Crystal  Space group  Case  Functional  Remark  Minimum Ir–Ir distance at maximum stress among atoms that are neighbors in the unstrained crystal [Å]  max. Ir-Ir interatomic distance at max. stress (zero-strain neighbor list) [Å]
Ir  Fm$\bar{3}$m  under (111)[$\bar{1}$$\bar{1}$2] shear, all other stress components relaxed  r²SCAN  past the first instability in r2SCAN  2.57  2.92